First-principles data

crystal & space group & system & method & remark & mean bond-length relaxation (d_relaxed − d_ideal)/d_ideal from the ideal cut [%] & maximum wire width measured from nucleus to nucleus [angstrom] \\
\hline
cubic tantalum mononitride & Fm-3m, #225 & isolated [100] wire in vacuum, 0.99 nm in diameter,, 32 atoms per unit cell, composition Ta16N16 & r2SCAN & magnetic here, unlike the bulk, perhaps spuriously & 0.6 & 9.1 \\